| formula | symmetry | system | theory | result |
|---|---|---|---|---|
| Sc2Cu4Ni2Ge | C2/m | - | DFT-PBEsol | density of states within about 0.4 eV of the Fermi level 0.519 states/eV per atom; energy of mixing from Sc2Ni6Ge and Sc2Cu6Ge in the C2/m structure -20.64 meV/atom |
| MnFeAl2 | I-4m2, tetragonal | (100) face, film 3.6 angstroms in thickness | DFT-PBEsol | net magnetic moment 0.84 μB/atom |